Computed values

According to r2SCAN meta-GGA, K2MgCl2I2 (I4/mmm) (at 1 GPa) has a cell volume per atom of 30.6 Å³/atom.